Simulation summary

According to PET-MAD-S 1.6 (machine-learned potential), tetragonal RbK2WS4 (No. 121) (remark: doubtful: the cell and its end members may not have kept one structure) has an excess enthalpy over a mechanical mixture of I-43m K3WS4 and I-43m Rb3WS4 of 1.465 meV atom⁻¹.